DFT results

Crystal	Symmetry	Case	Functional	E_vac − EF [eV]
LaOs4B4	P42/n, no. 86	(110) face, differently terminated	r²SCAN+rVV10	3.4
ScAu4	I4/m, no. 87	(231) face	r2SCAN meta-GGA	4.6
Heusler Cu2HfAl	Fm-3m	(331) surface	r²SCAN+rVV10	4.1
Sc2Au	Pnma	(010) surface	DFT-LDA	3.8
ScIn3	I4/mmm, no. 139	(112) face	r²SCAN+rVV10	3.9
TiAl3-type TaNi3	-	(110) face, treated as non-magnetic	r²SCAN+rVV10	4.7
RuB2 (ruthenium diboride)	Pmmn, no. 59	(100) face	r²SCAN+rVV10	5.2
Ca2MgIr2	Immm, no. 71	(101) face	r2SCAN meta-GGA	2.8